Simulation summary

1. Ca2Rh3PdSn4 (P-4m2): r2SCAN elastic stiffness constant C11 117 GPa, elastic stiffness constant C12 70.6 GPa, elastic stiffness constant C13 100 GPa, elastic stiffness constant C33 130 GPa, elastic stiffness constant C44 16.9 GPa, elastic stiffness constant C66 5.8 GPa
2. Ga7Al3 (P-1): r2SCAN elastic stiffness constant C24 0.5 GPa, elastic stiffness constant C25 -2.6 GPa, elastic stiffness constant C26 0.9 GPa, elastic stiffness constant C34 8.4 GPa, elastic stiffness constant C35 3.3 GPa, elastic stiffness constant C36 -1.3 GPa
3. Ti5Pd4Cu (Pmmm): r2SCAN elastic stiffness constant C11 265 GPa, elastic stiffness constant C12 135 GPa, elastic stiffness constant C13 71.3 GPa, elastic stiffness constant C22 234 GPa, elastic stiffness constant C23 136 GPa, elastic stiffness constant C33 242 GPa
4. Y3Ru2Ga4 (C2/m): r2SCAN elastic stiffness constant C11 146 GPa, elastic stiffness constant C12 76.2 GPa, elastic stiffness constant C13 53.0 GPa, elastic stiffness constant C22 202 GPa, elastic stiffness constant C23 80.5 GPa, elastic stiffness constant C33 167 GPa
5. V6W5Cr (Immm): r2SCAN elastic stiffness constant C44 57.7 GPa, elastic stiffness constant C55 110 GPa, elastic stiffness constant C66 55.8 GPa
6. NaOsO3 (Pnma): r2SCAN elastic stiffness constant C44 73.1 GPa, elastic stiffness constant C55 155 GPa, elastic stiffness constant C66 79.3 GPa
7. Zr2Ni3Si4 (Cmce): r2SCAN elastic stiffness constant C11 302 GPa, elastic stiffness constant C12 107 GPa, elastic stiffness constant C13 120 GPa, elastic stiffness constant C22 339 GPa, elastic stiffness constant C23 106 GPa, elastic stiffness constant C33 356 GPa
8. K2MnF5·H2O (P21/m): r²SCAN+U elastic stiffness constant C46 2.8 GPa